First-principles data

Compound, Space group, Functional, Result
LiCeTeSe, "R3m, #160", r2SCAN+rVV10, Ce-projected spin moment magnitude from a calculation with spin-orbit coupling 1.01 μB
SrNiAl4, "Pmma, #51", DFT-r2SCAN, optical reflectivity R at 450 nm 61 %; optical reflectivity R at 550 nm 58 %; optical reflectivity R at 633 nm 58 %; optical reflectivity R at 650 nm 58 %